sigma-5 (210)[001] symmetric tilt grain boundary in fcc Ir with Cu impurity, one solute atom per 0.83 nm² / RPBE (remark: the same calculation in r2SCAN missed its lab check) / E_seg,min (from a bulk Ir substitutional site, negative if bound) -0.18 eV